Within HSE06 hybrid DFT, the neutral Ga$_\text{Cu}$ defect (5-fold site) in Ca$_{2}$Cu$_{3}$Ga$_{4}$Zn (P$\bar{4}$m2) (supercell size: 30 atoms) is found to have a N(E) within ~0.4 eV of E$_{F}$ of 0.328 states/eV per atom.
Ca4Sn8Bi5Sb3 (Cm) was studied in DFT (PBEsol) (remark: doubtful), where its N(E) within ~0.4 eV of E$_{F}$ equals 0.449 states/eV per atom.
Within HSE06 hybrid DFT, the Ge$_\text{Al}$ defect in AlPt$_{6}$Ta (P4/mmm) (1/4 substitution) is found to have a N(E) within ~0.4 eV of E$_{F}$ of 0.207 states/eV per atom.
The neutral Zr$_\text{Ir}$ defect in IrPtSi$_{2}$Zr$_{2}$ (Pmn2$_{1}$) (supercell size: 24 atoms) was studied in r2SCAN meta-GGA, where its N(E) within ~0.4 eV of E$_{F}$ equals 0.455 states/eV per atom.
In substituting for Sn (6-fold site) in CaSn2 (R-3m) (25% In) was studied in HSE06 hybrid DFT, where its N(E) within ~0.4 eV of E$_{F}$ equals 0.307 states/eV per atom.
GaRh$_{5}$Y$_{6}$ (Immm) was studied in vdW-DF-C09, where its N(E) within ~0.4 eV of E$_{F}$ equals 0.564 states/eV per atom.
Gd substituting for Y in ThSi2-type YSi2 (I41/amd) (1 in 10) was studied in r2SCAN meta-GGA, where its N(E) within ~0.4 eV of E$_{F}$ equals 0.429 states/eV per atom, its degree of spin polarisation around E$_{F}$ equals -0.79 %, its cell spin magnetic moment equals 6.929 μB and its maximum local spin moment equals 6.799 μB.
InSb$_{2}$Sn (R$\bar{3}$m) was studied in SOGGA, where its N(E) within ~0.4 eV of E$_{F}$ equals 0.520 states/eV per atom.
Within HISS, Ca$_{3}$Pt$_{4}$Zn$_{7}$ (P$\bar{1}$) is found to have a N(E) within ~0.4 eV of E$_{F}$ of 0.308 states/eV per atom.
The Ge$_\text{Bi}$ defect in BiCSc$_{2}$Y (P2/m) (1/6 substitution) was studied in r2SCAN meta-GGA, where its N(E) within ~0.4 eV of E$_{F}$ equals 0.671 states/eV per atom.
φ-AgIn$_{2}$ was studied in HSE03, where its N(E) within ~0.4 eV of E$_{F}$ equals 0.349 states/eV per atom.
The Pb$_\text{In}$ defect in InPd$_{6}$Sb (P$\bar{6}$m2) (1/6 substitution) was studied in r2SCAN meta-GGA, where its N(E) within ~0.4 eV of E$_{F}$ equals 0.419 states/eV per atom.
P-AlCTi$_{3}$ was studied in r2SCAN meta-GGA, where its N(E) within ~0.4 eV of E$_{F}$ equals 0.650 states/eV per atom.
Within SCAN, the neutral H$_\text{i}$ defect in BiSn$_{5}$Y$_{8}$ (I$\bar{4}$) (supercell size: 28 atoms) is found to have a N(E) within ~0.4 eV of E$_{F}$ of 0.554 states/eV per atom.
Within r2SCAN meta-GGA, the neutral Va$_\text{Ti}$ defect in PdSnTi$_{6}$ (Pm$\bar{3}$) (supercell size: 32 atoms) is found to have a N(E) within ~0.4 eV of E$_{F}$ of 1.200 states/eV per atom.
Within WC, the Lu$_\text{Ti}$ defect in AlB2-type B$_{2}$Ti (P6/mmm) (1/8 substitution) is found to have a N(E) within ~0.4 eV of E$_{F}$ of 0.138 states/eV per atom.
C$_{3}$Si$_{2}$Ta (Cm) was studied in r2SCAN+SOC, where its N(E) within ~0.4 eV of E$_{F}$ equals 0.250 states/eV per atom.
Within r2SCAN+SOC, B$_{3}$Pd$_{7}$ (P6$_{3}$mc) is found to have a N(E) within ~0.4 eV of E$_{F}$ of 0.326 states/eV per atom.
Within HSE12s, Au$_{4}$In$_{5}$Sn$_{3}$ (Fmm2) is found to have a N(E) within ~0.4 eV of E$_{F}$ of 0.300 states/eV per atom.
The Si$_\text{In}$ defect in B2 InRh (3.7% Si substitution) was studied in r2SCAN meta-GGA, where its N(E) within ~0.4 eV of E$_{F}$ equals 0.500 states/eV per atom.
Within r2SCAN+rVV10, a vanadium atom occupying a Mo lattice site (14-fold site) in Co$_{3}$Mo$_{4}$ (P6/mmm) (25% V substitution) (remark: doubtful) is found to have a N(E) within ~0.4 eV of E$_{F}$ of 0.920 states/eV per atom.
AuGaLa$_{6}$ (C2/m) was studied in AM05, where its N(E) within ~0.4 eV of E$_{F}$ equals 1.107 states/eV per atom.
BiSb$_{4}$Sc$_{5}$ (Immm) was studied in rMS-RPBEl, where its N(E) within ~0.4 eV of E$_{F}$ equals 0.195 states/eV per atom.
Re substituting for Mo (12-fold site) in Mo3Al8 (C2/m) (1 in 9) was studied in vdW-DF2, where its N(E) within ~0.4 eV of E$_{F}$ equals 0.241 states/eV per atom.
Within HSEsol, the Ta$_\text{Hf}$ defect (site 2 of 3) in Hf$_{3}$InTi (Cmcm) (3.33% Ta substitution) is found to have a N(E) within ~0.4 eV of E$_{F}$ of 0.668 states/eV per atom.
Within DFT (PBEsol), the S$_\text{B}$ defect (site 2 of 3) in B$_{4}$Y (P4/mbm) (6.25% S substitution) is found to have a N(E) within ~0.4 eV of E$_{F}$ of 0.163 states/eV per atom.
A neutral Co vacancy in SmCoIn5 (P4/mmm) (28-atom cell) was studied in DFT (PBEsol) (remark: not the ground state), where its N(E) within ~0.4 eV of E$_{F}$ equals 1.527 states/eV per atom, its degree of spin polarisation around E$_{F}$ equals 71.52 %, its cell spin magnetic moment equals 23.33 μB and its maximum local spin moment equals 5.609 μB.
Within vdW-DF3-opt2, the Sr$_\text{Ca}$ defect in CaIr$_{2}$Sn$_{2}$ (Cmme) (1/6 substitution) is found to have a N(E) within ~0.4 eV of E$_{F}$ of 0.487 states/eV per atom.
Within vdW-DF3-opt1, Ru8PbB9 (R3m) (far pair) is found to have a N(E) within ~0.4 eV of E$_{F}$ of 0.321 states/eV per atom.
Within DFT (PBEsol), a neutral O interstitial in HfNb2B4 (Immm) (35-atom cell) is found to have a N(E) within ~0.4 eV of E$_{F}$ of 0.194 states/eV per atom.
La$_{5}$Tl$_{3}$ (I4/mcm) was studied in HSE06 hybrid DFT, where its N(E) within ~0.4 eV of E$_{F}$ equals 0.744 states/eV per atom.
Within DFT (PBEsol), Sr2CaPt8Pd (C2/m) is found to have a N(E) within ~0.4 eV of E$_{F}$ of 0.609 states/eV per atom.